* α-cristobalite SiO2(101) with 4.9 single silanols per nm², etch step (*O)2GeF2 + HCl(g) → (*O)GeClF2 + *OH (HCl breaking the Ge-O back bond; once the site has reacted with 1 HF; Ge in place of the reacting Si atom), 1.63 nm² cell: rev-vdW-DF2//r2SCAN+rVV10 (remark: not checked against measurements) E_ads = E(surface + reactant) − E(surface) − E(reactant) -0.39 eV, product energy relative to the separated reactants -0.49 eV
* ordered Hf0.5Zr0.5O2 (space group P21, no. 4), gallium at the zirconium position, ordered phase of the alloy: HSE06 hybrid DFT (remark: this charge state isn't settled) d_min(Ga–O), q = +1 1.87 Å, magnitude of the Ga displacement from its lattice site for defect charge +1 0.40 Å, d_min(Ga–O), q = -1 1.95 Å, magnitude of the Ga displacement from its lattice site for defect charge -1 0.20 Å, d_min(Ga–O), q = -3 2.14 Å, magnitude of the Ga displacement from its lattice site for defect charge -3 0.15 Å
* the gas-phase dissociative ionization e⁻ + Nb(NtBu)F3 → Nb(NtBu)F2 + F⁺ + 2 e⁻: r2SCAN-D4//ωB97X-D3(BJ) (remark: not checked against measurements) 0 K thermochemical threshold energy 23.77 eV
* wurtzite BeO (space group P63mc, no. 186), cobalt at the beryllium position: HSE06 hybrid DFT (remark: less sure for a partly filled d or f shell; the host's gap may be too narrow; this method missed its lab check) (+1/0) thermodynamic transition level above the valence band edge 1.96 eV, (+1/0) thermodynamic transition level below the conduction band edge 7.61 eV, (0/-1) thermodynamic transition level above the valence band edge 6.56 eV, (0/-1) thermodynamic transition level below the conduction band edge 3.01 eV, (-1/-2) thermodynamic transition level above the valence band edge 8.70 eV, (-1/-2) thermodynamic transition level below the conduction band edge 0.87 eV
* a-InGaO (In:Ga = 1:5), O atom (bonded to 3 Ga; 2.67 Å from the defect) at interstitial H (charge -1; as H on metal; nearest metals Ga at 1.6 Å, Ga at 2.0 Å, Ga at 2.4 Å, In at 3.1 Å and Ga at 3.2 Å): r2SCAN meta-GGA (remark: not checked against measurements; a learned potential made the glass; usually not the lowest form at this charge; without the cell's charged background, about 0.2 eV higher per unit of positive charge; with the core hole its sign may differ) O 1s XPS binding energy shift (initial-state approximation) referenced to the mean of all O sites in the defect-free film 0.33 eV, initial-state O 1s core-level binding energy shift relative to the same atom in the defect-free structure 0.03 eV
* scission of SiClI2* into SiClI* and I* on the (011) face of IrSi terminated by Si (axes b < a < c): rev-vdW-DF2 (remark: not checked against measurements) reaction energy at infinite separation of the adsorbed species -0.71 eV
* the reaction cyclo[CH(SiI3)CHCHCHCH]* → (Cp)* + SiI3* on Si-terminated C54-TiSi2(111): harmonic transition-state theory on rev-vdW-DF2 (remark: this method missed its lab check on barriers; a lower path, on which other bonds change too, may exist) log10 of the forward rate constant in s⁻¹ at 200 °C 6.1, log10 of the forward rate constant in s⁻¹ at 300 °C 7.6, log10 of the forward rate constant in s⁻¹ at 400 °C 8.6, log10 of the reactive sticking probability at 300 °C -4.0
* WC (space group P-6m2, no. 187): PBEsol + non-self-consistent spin-orbit coupling on rescaled r2SCAN geometries (remark: not checked against measurements) ballistic conductance per cross-sectional area of the bulk crystal for [1-210] transport at 300 K 0.298 ×10¹⁵ S/m²
* oxygen vacancy near the a-SiO2/a-InGaZnO4 interface, 2.2 Å into the amorphous InGaZnO4 from interface 1, total charge +1, reaction: H in the O vacancy → the vacancy + H on a nearby anion: HISS (remark: one path at one site in one model; an end point may not be fully relaxed; may include a change elsewhere in the stack; not checked against measurements) activation barrier in the forward direction 1.72 eV
* Cl-loss channel forming SSCl⁻ in DEA to gaseous S2Cl2, parent molecule: disulfur dichloride: CCSD(T)//ωB97X-D3(BJ) (remark: not checked against measurements; a ground state's spin is unsure) 0 K thermochemical threshold energy -0.21 eV
* t-HfO2 (101) slab in vacuum (P42/nmc, 6 cation layers), indices referred to a 3.6 × 3.6 × 5.2 Å cell, clean surfaces, 2 In substituting for Hf and 1 O vacancy per 45 Å² surface cell, dopants in the top cation layer: r2SCAN+rVV10 (remark: not checked against measurements; includes the doped film's leaving its phase) solution energy (taking up bixbyite In2O3 and giving off monoclinic HfO2) -0.554 eV per In, ΔE_vac(doped) − ΔE_vac(undoped) with ΔE_vac taken as dopant-side face minus far face 2.04 eV
* CH3O adsorbed on Al-terminated Al3Ti(110): rev-vdW-DF2 Bader charge on the adsorbate (net) -0.97 e, adsorbate-induced work function change, one adsorbate per 1.4 nm² -0.30 eV, highest harmonic wavenumber of the adsorbate 3028 cm⁻¹